r²SCAN50 run on CaCu2S3SeSi (Cm, #8) finished: calculated band gap = 5.38 eV
PBEsol+DMFT run on NiSe2 (P-3m1, #164) finished: calculated band gap = 0.00 eV
DFT-PBEsol run on GeTiO4 (Cc) finished: calculated band gap = 4.23 eV
DFT-r2SCAN run on WO3 (P4/nmm), +4.5% shear strain between [001] and [110] finished: calculated band gap = 0.94 eV; vs experiment: WO3 (P21/c): band gap 2.8 eV (n-type)
BLYP run on C5Ge11 (P3m1, #156) finished: calculated band gap = 0.00 eV
GW (G₀W₀@r²SCAN) run on HgLi4P2 (R-3m, #166) finished: calculated band gap = 1.39 eV
r²SCAN+D3(BJ)-ATM run on Ca2IN (P6_3/mmc, #194), +1% biaxial strain in the (10-10) plane finished: calculated band gap = 2.73 eV
GW (G₀W₀@r²SCAN) run on Al4AsNP2 (Cm, #8) finished: calculated band gap = 1.35 eV
DFT-PBEsol run on Ba4SrO5 (I4/m), +2.25% shear strain between [110] and [001] finished: calculated band gap = 1.98 eV
HISS run on AlCuNbNi (P6_3mc, #186) finished: calculated band gap = 0.00 eV
DD-RSH-CAM run on Rb2LiSb (F-43m) finished: calculated band gap = 1.72 eV
r²SCAN+SOC run on Ir5Ru (Cmmm, #65), +3% biaxial strain in the (001) plane finished: calculated band gap = 0.00 eV